When NiRu3Al4(011) surface (space group Pmmm) (terminated by RuAl over RuAl and RuAl) is calculated with r2SCAN, the electron work function is 4.20 eV.

We ran r2SCAN on Ba3Sc2TaO9(0001) surface (space group P-3m1) (terminated by a half-occupied layer of Sc over Ba) and found that its electron work function is 3.52 eV.

We ran r2SCAN on TaFeP(100) surface (space group Pnma) (terminated by Ta over Ta) and found that its electron work function is 4.18 eV.

We ran r2SCAN on Ba3Ga2Al3(10-10) surface (space group P63/mmc) (terminated by 2 Ba over 2 Al) and found that its electron work function is 2.19 eV.

We ran r2SCAN on the (110) surface of LaCu2In (space group Fm-3m) (ending in LaCu2In over LaCu2In) and found that its electron work function is 2.93 eV.

We ran r2SCAN on the (311) surface of YNi2 (space group Fd-3m) (ending in Y over 3 Ni) and found that its electron work function is 3.32 eV.

We ran r2SCAN on ErFe2Ge2(001) surface (space group I4/mmm) (terminated by Er over Ge) and found that its electron work function is 2.59 eV.

When the (11-20) surface of Ba2Mg17 (space group R-3m) (ending in half a plane of Mg over Ba2Mg5) is calculated with r2SCAN, the electron work function is 3.17 eV.

When the (001) surface of MnRh5Al4 (space group P4/mmm) (ending in Rh over Al) is calculated with r2SCAN, the electron work function is 4.18 eV.

We ran r2SCAN+rVV10 on Sn4Se3S2(20-1) surface (space group C2/m) (terminated by Se over Sn) and found that its electron work function is 4.61 eV.

When SrRu3O9(010) surface (space group P21/m) (terminated by 3 O over 3 Ru) is calculated with r2SCAN, the electron work function is 5.57 eV.

When Sc2Zn5In(011) surface (space group Amm2) (terminated by Zn over Zn and Zn) is calculated with r2SCAN, the electron work function is 4.31 eV.

We ran r2SCAN on Y3Mg3Ir2Ag(0001) surface (space group P-62m) (terminated by Mg3Ir2 over Y3Ag) and found that its electron work function is 3.61 eV.

We ran r2SCAN on Ba4YCo3O12(100) surface (space group C2/m) (terminated by O over Ba) and found that its electron work function is 4.27 eV.

When the (110) surface of Cu4Si (space group I4/m) (ending in half a plane of Si over Cu) is calculated with r2SCAN, the electron work function is 4.80 eV.

We ran r2SCAN on Heusler Ru2FeSn(111) surface (terminated by a half-occupied layer of Ru over Fe) and found that its electron work function is 3.96 eV.

When the (100) surface of TaCoGe (space group Pnma) (ending in Ta over Co) is calculated with r2SCAN, the electron work function is 4.02 eV.

We ran r2SCAN on the (10-10) surface of Ba5Al5Si (space group P-6m2) (ending in Al over Ba2Si) and found that its electron work function is 2.45 eV.

We ran r2SCAN on La2Au4Zn3Al(112) surface (space group P-4m2) (terminated by AuZn over La2Au2ZnAl) and found that its electron work function is 3.73 eV.

We ran r2SCAN on C14 TiZn2(10-11) surface (space group P63/mmc) (terminated by a half-occupied layer of Ti over 2 Zn) and found that its electron work function is 4.33 eV.

When VCr2AlB4(100) surface (space group Pmmm) (terminated by VAlB2 over Cr2B2) is calculated with r2SCAN, the electron work function is 4.51 eV.

We ran r2SCAN on LaPdTl(0001) surface (space group P-62m) (terminated by La3Pd over Pd2Tl3) and found that its electron work function is 2.65 eV.

We ran r2SCAN on the (100) surface plane of RhP3 (rhodium triphosphide) (space group Im-3) (terminated by P over P and Rh) and found that its electron work function is 5.51 eV.

We ran r2SCAN on spinel tin nitride(100) surface (space group Fd-3m) (terminated by a half-occupied layer of Sn over 2 N) and found that its electron work function is 5.37 eV.

When the (10-10) surface of LaMgCu2 (space group P63/mmc) (ending in 2 Mg over LaCu2) is calculated with r2SCAN, the electron work function is 3.37 eV.

We ran r2SCAN on La9AlSn2(101) surface (space group P4/mmm) (terminated by a half-occupied layer of La over LaAl) and found that its electron work function is 2.77 eV.

We ran r2SCAN on Sc3Ni2Zn3(11-21) surface (space group P-62m) (terminated by Zn over 2 Ni) and found that its electron work function is 3.73 eV.

We ran r2SCAN on A15 V3Au(100) surface (space group Pm-3n) (terminated by V2Au over V) and found that its electron work function is 4.36 eV.

We ran r2SCAN on PrRh2Ge2(101) surface (space group I4/mmm) (terminated by a half-occupied layer of Pr over Rh) and found that its electron work function is 3.29 eV.

When ZrMn6GaSn5(10-11) surface (space group P-6m2) (terminated by GaSn over 3 Mn) is calculated with r2SCAN, the electron work function is 4.30 eV.

When Ca2Pd3In(0001) surface (space group R-3m) (terminated by In over Ca) is calculated with r2SCAN, the electron work function is 3.74 eV.

We ran r2SCAN on the (110) surface of LaIrGe2 (space group Cmcm) (ending in La over Ge) and found that its electron work function is 3.20 eV.